DFT results

HSE06 predicts that Tb2(CN2)3 (R-3c) (remark: 4f levels left out) has a computed band gap of 5.15 eV.
the study of a defect (r2SCAN, against HSE06's band edges) gives a fluorine interstitial defect (F_i) in hexagonal SrAl2O4 (P63) a ΔEf of the defect at midgap under optimal growth conditions for its formation of 0.94 eV and a F_i formation energy (EF at midgap, elemental F reference) of -3.05 eV.
r²SCAN predicts that the (001) surface of Ba2ReN3 (Cmce) has a surface energy σ of 0.47 J m⁻².
PBEsol predicts that Ti4FeSb2 (I4/mcm) has a G-modulus of 59 GPa and a Young's modulus of 148 GPa.
r²SCAN gives Ti3Co2Ga3 (P-62m) a heat of formation of -0.48 eV atom⁻¹.
r²SCAN gives Zr2V3Si4 (P21/c) a heat of formation of -0.83 eV atom⁻¹.
r²SCAN gives the (1 0 0) surface of Mn11Sb8 (Pnma) (remark: perhaps lowered by a distortion) a surface energy σ of 0.54 J m⁻².
r2SCAN+rVV10 gives Sc4GeS3 (C2/m) a total magnetic moment per atom of 0.00 μ_B/atom.